- an adlayer of Me-amd on Co/Si-terminated CoSi2(110), 1.21 nm² cell, Me-amd: N,N'-dimethylacetamidinate: rev-vdW-DF2 (remark: not checked against measurements) average formation energy per adsorbate at a coverage of 0.8 nm⁻², relative to gas-phase CH₄, NH₃ and H₂ 2.67 eV, average formation energy per adsorbate at a coverage of 1.6 nm⁻², relative to gas-phase CH₄, NH₃ and H₂ 2.76 eV, average formation energy per adsorbate at a coverage of 2.5 nm⁻², relative to gas-phase CH₄, NH₃ and H₂ 2.85 eV, average formation energy per adsorbate at a coverage of 3.3 nm⁻², relative to gas-phase CH₄, NH₃ and H₂ 3.06 eV
- Me-amd adlayer on Ru(10-11), 0.93 nm² cell, Me-amd: N,N'-dimethylacetamidinate: rev-vdW-DF2 (remark: not checked against measurements) average formation energy per adsorbate at a coverage of 1.1 nm⁻², relative to gas-phase CH₄, NH₃ and H₂ 2.00 eV, average formation energy per adsorbate at a coverage of 2.2 nm⁻², relative to gas-phase CH₄, NH₃ and H₂ 2.16 eV, average formation energy per adsorbate at a coverage of 3.2 nm⁻², relative to gas-phase CH₄, NH₃ and H₂ 2.57 eV
- an adlayer of CH on Si-terminated tetragonal MoSi2(112), 1.24 nm² cell: r2SCAN+rVV10//rev-vdW-DF2 (remark: not checked against measurements) average formation energy per adsorbate at a coverage of 0.8 nm⁻², relative to gas-phase CH₄ and H₂ 0.85 eV, average formation energy per adsorbate at a coverage of 3.2 nm⁻², relative to gas-phase CH₄ and H₂ 1.01 eV, average formation energy per adsorbate at a coverage of 9.7 nm⁻², relative to gas-phase CH₄ and H₂ 1.32 eV
- surface-bound CN on the mixed Al/Sc-terminated (111) plane of Al₃Sc, slab area 1.16 × 10⁻¹⁴ cm² per cell: RPBE//rev-vdW-DF2 (remark: not checked against measurements; the surface itself rearranges) average formation energy per adsorbate at a coverage of 0.9 nm⁻², relative to gas-phase CH₄, NH₃ and H₂ 2.73 eV, average formation energy per adsorbate at a coverage of 5.2 nm⁻², relative to gas-phase CH₄, NH₃ and H₂ 2.88 eV